DFT results

PBE+D3(BJ) predicts that a 2D sheet of WSSe (space group Pm, No. 6) (1 layer) (remark: doubtful) has an E_vac − E_CBM of 3.23 eV.
PBE+D3(BJ) predicts that NbWS2Se2 (space group P3m1) has a heat of formation of -0.86 eV atom⁻¹.
PBE+D3 predicts that an I dopant on a Se site (I_Se) (next to 1 Cu and 3 In) in CuInSe2 (space group R3m, No. 160) (7.14% I) has a DOS within ~0.4 eV of EF of 0.235 states/eV per atom.
Experimentally, AlN (P63mc) has an ionisation energy of 9.5 eV (air-exposed epitaxial film, unchanged after sputter and anneal, synchrotron ARUPS). GGA-PBEsol gives the (110) surface of AlN (space group F-43m) (10.8 Å film) an ionisation energy of 5.65 eV.
PBE+D3(BJ) predicts that a N dopant on a S site (N_S) in Hf2SSeTe2 (space group P3m1, No. 156) (1 in 4) has a DOS within ~0.4 eV of EF of 0.218 states/eV per atom.
GGA-PBEsol gives a C dopant on a N site (C_N) (next to 4 Ga) in Ga2AlN3 (space group P3m1, No. 156) (under +4.5% of biaxial strain in the (0001) plane ({111} on the underlying cubic axes), 1 in 12) an a-axis length of 3.294 Å, a c of 7.619 Å, an avg. dopant–NN distance (4 neighbors) of 1.994 Å and a volumetric strain based on volume per atom of 0.480 %.
DFT-LDA gives a Si dopant on a Bi site (Si_Bi) in BiSbBr6 (space group R3, No. 146) (1 in 4) (remark: doubtful) a cell spin magnetic moment of 1 μ_B.
PBE+D3(BJ) predicts that a neutral Se-site vacancy (V_Se) (site 1 of 6) in Hf4SSe6Te (space group Pm, No. 6) (24-atom cell, from the pure elements) has a formation energy E_f of 3.80 eV.